Simulation summary

1. Mn5Si (space group P-62m): r2SCAN lowest ω_opt(Γ) (< 0 if imaginary) 159.4 cm-1